{"formula": "MgZnO2 (Pmc21) with 12.5% of the Zn sites occupied by Mo (2.6×10²¹ cm⁻³)", "case": "ordered alloy, periodic array of neutral dopants, at the undoped r2SCAN lattice, site symmetry m, no spin-orbit coupling", "xc": "LAK on r²SCAN geometries", "remark": "not checked against measurements; the host is distorted throughout the cell; another form is close in energy, and other methods may prefer it; the valence band edge is ill-defined", "shift of the lowest majority-spin VBM-derived level upon doping [eV]": -0.525, "spectral weight, lowest split VBM level (majority spin) [%]": 13, "energy of the second-lowest majority-spin VBM-derived level relative to the undoped VBM [eV]": -0.065, "spectral weight of the second-lowest-energy component of the split valence band maximum in the majority-spin channel [%]": 38}